First-principles data

## free-standing wurtzite (P6_3mc) ZnO(0001) slab with 7 cation layers, 2×2 cell, with 2 × (OH⁻ added on the positive face and H⁺ added on the negative face), doped with 2 N for O and 1 O vacancy per 36 Å² cell, dopants in the outermost cation layer at the polarization's negative face
r2SCAN on r2SCAN+rVV10 geometries results
remark: the same calculation in r2SCAN+rVV10 missed its lab check; unsure, as the film's gap is nearly or fully closed in r2SCAN+rVV10 with the dopants in the middle
segregation energy from the film's middle (negative if favorable): -1.328 eV per N

## unsupported (010) nanosheet comprising 6 cationic layers of orthorhombic Pca21-Hf₀.₅Zr₀.₅O₂, polar axis c, Hf and Zr in alternate planes, 2×1 cell, bare, doped with 2 N for O and 1 O vacancy per 53 Å² cell, dopants in the outermost cation layer
LDA on r2SCAN+rVV10 geometries results
remark: the same calculation in r2SCAN+rVV10 missed its lab check; the doped film is only metastable with the dopants in the middle; includes a rearrangement of a face with the dopants in the middle
segregation energy from the film's middle (negative if favorable): -0.150 eV per N